Crystal & Space group & Case & Theory & Calculated electronic band gap [eV] \\
\hline
Cd$_{2}$SSe & No. 160 & - & DFT-PBE & 0.72 \\
AuCl$_{3}$Cu$_{2}$ & No. 156 & - & HSE03 & 1.16 \\
FMnSbSr & No. 129 & +1.5% (001) biaxial strain & HSEsol & 1.65 \\
cubic perovskite CsCdF3 & Pm-3m & - & DFT-r2SCAN & 4.07 \\
Mo$_{3}$S$_{3}$Se$_{5}$W & No. 156 & -1.2% (0001) biaxial strain & PBE+D3(BJ) & 0.25 \\
GeSb$_{4}$SnTe$_{8}$ & No. 12 & -1.6% (100) biaxial strain & DFT (LDA) & 0.00 \\
InGa2N3 & P63mc & - & HSE06+D3(BJ) & 1.73 \\
SiSn & No. 156 & - & GW (G0W0 from PBE) & 0.80 \\